Calculated properties

Q: What does r2SCAN+rVV10 give for InSb3 in Cmcm, orthorhombic?
A: The plasma energy is 5.06 eV, the √⟨v_F²⟩ is 8.86 ×10⁵ m/s, the ρλ is 18.9 ×10⁻¹⁶ Ω m², the lowest Drude plasma frequency is 3.87 eV, the maximum plasma frequency is 6.70 eV and the product of bulk resistivity and mean free path (ρ0λ) along the optimal axis is 11.5 ×10⁻¹⁶ Ω m².

Q: What does DFT-r2SCAN give for GaIr2 in P2/m, monoclinic?
A: The plasma energy is 5.84 eV, the √⟨v_F²⟩ is 6.50 ×10⁵ m/s, the ρλ is 9.84 ×10⁻¹⁶ Ω m², the lowest Drude plasma frequency is 4.76 eV, the maximum plasma frequency is 6.66 eV and the product of bulk resistivity and mean free path (ρ0λ) along the optimal axis is 7.43 ×10⁻¹⁶ Ω m².

Q: What does DFT-r2SCAN give for Y2Pt8As in Amm2?
A: The plasma energy is 3.39 eV, the √⟨v_F²⟩ is 4.45 ×10⁵ m/s, the ρλ is 20.5 ×10⁻¹⁶ Ω m², the lowest Drude plasma frequency is 2.88 eV, the maximum plasma frequency is 3.69 eV and the product of bulk resistivity and mean free path (ρ0λ) along the optimal axis is 16.9 ×10⁻¹⁶ Ω m².

Q: What does DFT-r2SCAN give for BaGe2Ni2 in Cmcm, orthorhombic?
A: The plasma energy is 2.95 eV, the √⟨v_F²⟩ is 4.81 ×10⁵ m/s, the ρλ is 28.4 ×10⁻¹⁶ Ω m², the lowest Drude plasma frequency is 2.65 eV, the maximum plasma frequency is 3.26 eV and the product of bulk resistivity and mean free path (ρ0λ) along the optimal axis is 27.2 ×10⁻¹⁶ Ω m².

Q: What does DFT-r2SCAN give for AuIn3Sr3 in C2/m, monoclinic?
A: The plasma energy is 2.77 eV, the √⟨v_F²⟩ is 3.74 ×10⁵ m/s, the ρλ is 27.9 ×10⁻¹⁶ Ω m², the lowest Drude plasma frequency is 1.49 eV, the maximum plasma frequency is 4.15 eV and the product of bulk resistivity and mean free path (ρ0λ) along the optimal axis is 13.1 ×10⁻¹⁶ Ω m².

Q: What does DFT-r2SCAN give for Au6La2Sn in P-3m1, trigonal?
A: The plasma energy is 3.81 eV, the √⟨v_F²⟩ is 5.57 ×10⁵ m/s, the ρλ is 21.2 ×10⁻¹⁶ Ω m², the lowest Drude plasma frequency is 3.01 eV, the maximum plasma frequency is 4.16 eV and the product of bulk resistivity and mean free path (ρ0λ) along the optimal axis is 18.7 ×10⁻¹⁶ Ω m².

Task: estimate the DFT-r2SCAN result for FeMo2W in Cmm2, orthorhombic.
Answer: plasma energy 5.91 eV, √⟨v_F²⟩ 6.11 ×10⁵ m/s, ρλ 9.34 ×10⁻¹⁶ Ω m², lowest Drude plasma frequency 3.16 eV, maximum plasma frequency 7.03 eV and product of bulk resistivity and mean free path (ρ0λ) along the optimal axis 6.96 ×10⁻¹⁶ Ω m²

Task: estimate the DFT-r2SCAN result for Mn3Fe in I4/mmm.
Answer: plasma energy 3.00 eV, √⟨v_F²⟩ 3.04 ×10⁵ m/s, ρλ 18.5 ×10⁻¹⁶ Ω m², lowest Drude plasma frequency 2.52 eV, maximum plasma frequency 3.22 eV and product of bulk resistivity and mean free path (ρ0λ) along the optimal axis 17.2 ×10⁻¹⁶ Ω m²

Q: What does DFT-r2SCAN give for ScMoB3 in Cmcm?
A: The plasma energy is 3.52 eV, the √⟨v_F²⟩ is 5.18 ×10⁵ m/s, the ρλ is 21.4 ×10⁻¹⁶ Ω m², the lowest Drude plasma frequency is 2.98 eV, the maximum plasma frequency is 4.03 eV and the product of bulk resistivity and mean free path (ρ0λ) along the optimal axis is 16.9 ×10⁻¹⁶ Ω m².

Task: estimate the DFT-r2SCAN result for FeMn8Nb3 in P3m1, trigonal.
Answer: plasma energy 1.05 eV, √⟨v_F²⟩ 1.01 ×10⁵ m/s, ρλ 50.4 ×10⁻¹⁶ Ω m², lowest Drude plasma frequency 0.96 eV, maximum plasma frequency 1.10 eV and product of bulk resistivity and mean free path (ρ0λ) along the optimal axis 46.7 ×10⁻¹⁶ Ω m²

Q: What does DFT-r2SCAN give for AlAs2Sc6 in P-62m, hexagonal?
A: The plasma energy is 1.75 eV, the √⟨v_F²⟩ is 2.31 ×10⁵ m/s, the ρλ is 39.9 ×10⁻¹⁶ Ω m², the lowest Drude plasma frequency is 1.51 eV, the maximum plasma frequency is 2.15 eV and the product of bulk resistivity and mean free path (ρ0λ) along the optimal axis is 26.4 ×10⁻¹⁶ Ω m².

Task: estimate the DFT-r2SCAN result for Rh2Sn7Sr3 in Cmmm, orthorhombic.
Answer: plasma energy 3.73 eV, √⟨v_F²⟩ 5.34 ×10⁵ m/s, ρλ 19.8 ×10⁻¹⁶ Ω m², lowest Drude plasma frequency 2.19 eV, maximum plasma frequency 4.37 eV and product of bulk resistivity and mean free path (ρ0λ) along the optimal axis 15.0 ×10⁻¹⁶ Ω m²

Q: What does DFT-r2SCAN give for Mg3Rh4Sn in P4/mmm, tetragonal?
A: The plasma energy is 5.55 eV, the √⟨v_F²⟩ is 7.42 ×10⁵ m/s, the ρλ is 12.4 ×10⁻¹⁶ Ω m², the lowest Drude plasma frequency is 5.29 eV, the maximum plasma frequency is 5.67 eV and the product of bulk resistivity and mean free path (ρ0λ) along the optimal axis is 11.8 ×10⁻¹⁶ Ω m².

Task: estimate the DFT-r2SCAN result for BaRh2 in Fd-3m.
Answer: plasma energy 3.94 eV, √⟨v_F²⟩ 3.86 ×10⁵ m/s, ρλ 14.6 ×10⁻¹⁶ Ω m² and charge-current spin polarization Pj 32 %

Task: estimate the DFT-r2SCAN result for AuLa2Pd3Zn4 in P-4m2, tetragonal.
Answer: plasma energy 4.59 eV, √⟨v_F²⟩ 5.42 ×10⁵ m/s, ρλ 13.5 ×10⁻¹⁶ Ω m², lowest Drude plasma frequency 3.78 eV, maximum plasma frequency 4.95 eV and product of bulk resistivity and mean free path (ρ0λ) along the optimal axis 11.4 ×10⁻¹⁶ Ω m²

Task: estimate the DFT-r2SCAN result for NPaSn in P4/nmm, tetragonal.
Answer: plasma energy 3.10 eV, √⟨v_F²⟩ 3.15 ×10⁵ m/s, ρλ 20.6 ×10⁻¹⁶ Ω m², lowest Drude plasma frequency 0.72 eV, maximum plasma frequency 3.76 eV and product of bulk resistivity and mean free path (ρ0λ) along the optimal axis 14.4 ×10⁻¹⁶ Ω m²